Simulation summary

Within ωB97M-V/SMD//B3LYP-D4, the aqueous cleavage of the Si-H bond of Si(OH)-H on an edge of a ten-atom cage cut from silicon and capped with H, as on a (100) face (a cluster model of silicon) by F⁻ (3 further explicit waters, etchant at 1 mol/L, associative path) (remark: this method missed its lab check; the change with temperature is unreliable) is found to have a Δ‡G at 80 °C (greatest increase from the reactants or any preceding local minimum) of 98.6 kJ/mol and a per-bond log10 TST rate (rate in s⁻¹) for 1 M etchant at T = 80 °C of -1.7.

the gas-phase reaction BCl2(OEt) → BCl2 + OEt was studied in a collision-limit estimate on ωB97M-V//PBE0-D3(BJ) (remark: not checked against measurements), where its log10 k_∞ (s⁻¹), upper bound, 200 °C equals -43.2, its log10 k_∞ (s⁻¹), upper bound, 300 °C equals -32.2 and its log10 k_∞ (s⁻¹), upper bound, 400 °C equals -24.5.

Within PBE0-D3(BJ)//ωB97X-D3(BJ), the gas-phase dissociative ionization e⁻ + GeHEt3 → GeEt3 + H⁺ + 2 e⁻ (remark: not checked against measurements) is found to have a thermodynamic threshold (T = 0 K) of 17.12 eV.

Within transition-state theory on rev-vdW-DF2//r²SCAN+rVV10, the reaction aniline → C6H6N* + H* (by C-H scission) on clean molybdenum (110) surface (1.12 nm² cell, gas at 10 Pa) (remark: this method missed its lab check on sticking probabilities; assumes that the H is carried off; with estimated vibrations) is found to have a log10 of the site-normalised net rate (s⁻¹) at 150 °C, parallel reactions not considered of 4.2, a log10 of the site-normalised net rate (s⁻¹) at 250 °C, parallel reactions not considered of 4.4, a log10 of the site-normalised net rate (s⁻¹) at 350 °C, parallel reactions not considered of 4.3 and a log10 of the site-normalised net rate (s⁻¹) at 450 °C, parallel reactions not considered of 4.3.

Within transition-state theory on r²SCAN+rVV10, the reaction Ru(tmm)(CO)3 → Ru(tmm)(CO)2* + CO (Ru(tmm)(CO)3 = tricarbonyl(trimethylenemethane)ruthenium) at a full inhibitor layer of acetic acid (bound by AcOH + OH* → C2H3O2* + H2O; 5.4 per nm²), less one molecule per cell, on amorphous Al2O3 with 7.2 OH/nm² (1.11 nm² cell, gas at 10 Pa) (remark: not checked against measurements; from a constrained structure, not a true saddle; one patch of a glass that a learned potential made; the final products' energy is unknown; the reference layer relaxed to a lower form; the slab has a lower form; with estimated vibrations) is found to have a log10 of the site-normalised net rate (s⁻¹) at 150 °C, parallel reactions not considered of -33.6, a log10 of the site-normalised net rate (s⁻¹) at 250 °C, parallel reactions not considered of -27.3 and a log10 of the site-normalised net rate (s⁻¹) at 350 °C, parallel reactions not considered of -22.9.

Within DFT-r2SCAN, an O atom (bonded to 1 In, 1 Ga and 1 Zn; 2.75 Å from the defect) at an O vacancy holding two H (charge +2; as one H on metal and a hydroxyl; the missing O was bonded to 2 In and 1 Zn; nearest metals In at 2.1 Å, In at 2.1 Å, Zn at 2.6 Å, Zn at 3.6 Å and Zn at 3.6 Å) in reduced-density amorphous InGaZnO4 (ρ = 5.53 g cm⁻³) (remark: such values missed their lab check; a learned potential made the glass) is found to have a ¹⁷O NMR quadrupolar coupling parameter C_Q of 5.37 MHz and a quadrupole asymmetry parameter η of 0.45.

Within rev-vdW-DF2, *Mo(NH)Br2 → *MoBr2 + *NH on β-Mo2N(001) (Mo/N-terminated) (remark: this method puts whole depositions too far uphill) is found to have a reaction energy at infinite separation of the adsorbed species of -0.21 eV.

The (La_Zr–H_i) defect complex in m-ZrO2 (charge 0, C1 symmetry, atom: the defect's H, with 1 O and 2 Zr as neighbours) was studied in DFT-r2SCAN (remark: the structure may be metastable in r2SCAN), where its H···O distance to the nearest acceptor that the O–H bond points toward equals 1.78 Å, its donor–acceptor distance d(O···O) for the closest acceptor faced by O–H equals 2.54 Å and its θ(O-H...O) to the closest acceptor in front of the O-H bond equals 131 °.

Within DFT-HSE06, Cr_Si in diamond cubic Si (Fd-3m) (neutral, 2 unpaired electrons) (remark: from a small supercell, whose images affect the defect strongly) is found to have a d(Cr–Si) for the 4 closest Si atoms of 2.43 Å and a spring constant along the Cr–Si axis for each of the 4 nearest Si atoms of 6.7 eV/Å².

Within ωB97M-V//r²SCAN+rVV10, O2 at the clean hexagonal La2O3(0001) surface (coverage 0.83 per nm², intact) (remark: not checked against measurements) is found to have an adsorption energy (negative if bound) of -0.15 eV.

Within PBEsol on r²SCAN geometries, one impact of a neutral 15 eV Ar atom on a-SiO2 with 1.4 free OH/nm² (incident along the normal, aimed at a point 0.1 Å from the middle of the widest gap between the top atoms, on a line that passes 0.78 Å from O 3.4 Å below the top and 1.48 Å from Si 3.7 Å below the top, slab at 0 K, at the moment of the greatest force on the projectile) (remark: not checked against measurements; one trajectory, not a mean; a learned potential made the glass) is found to have a potential energy relative to the slab at rest and the projectile at infinity of 4.97 eV.

wurtzite-structure AlN containing 16.7 at.% calcium and 16.7 at.% hafnium relative to total cations ((0001) film at -1% biaxial strain, one quasi-random Al32Ca8Hf8N48 cell) was studied in r²SCAN+rVV10, where its V/N_cation equals 23.97 Å3, its c/a lattice parameter ratio equals 1.590, its mean u parameter equals 0.3853 and its mean in-plane stress (tensile positive) equals -2.9 GPa.

Within r²SCAN-D4/SMD//B3LYP-D4 with no outer waters, the aqueous conversion of [Ce(H3SiO4)(H2O)7]³⁺ (square antiprismatic, singlet, ligand bound by 1 O, protonated at O ×3) to [Ce(H3SiO4)(H2O)8]³⁺ (tricapped trigonal prismatic, singlet, ligand bound by 1 O, protonated at O ×3) (balanced by liquid water; ligand, in any protonation state: silicate) (remark: not checked against measurements) is found to have a standard free energy change ΔG° at 25 °C of 4.5 kJ/mol.

the aqueous species Pb(NH3)6²⁺ (distorted pentagonal pyramidal, singlet) was studied in B3LYP-D4/C-PCM with no outer waters, where its maximum harmonic frequency ω_max equals 3584 cm^-1.

Within LAK on r²SCAN geometries, a Zn atom (bonded to 4 O at 1.95 to 2.02 Å) in amorphous In-Ga-Zn oxide (In:Ga:Zn = 1:3:2) (defect-free, quenched sample 5) (remark: such values missed their lab check; a learned potential made the glass) is found to have a QCC C_Q for Zn-67 of 25.0 MHz.

SiBr2I⁻ formation by electron attachment to gas-phase SiFBr2I with loss of a neutral fluorine atom was studied in B2GP-PLYP-D3(BJ)//ωB97X-D3(BJ) (remark: not checked against measurements), where its thermodynamic threshold (T = 0 K) equals 3.13 eV.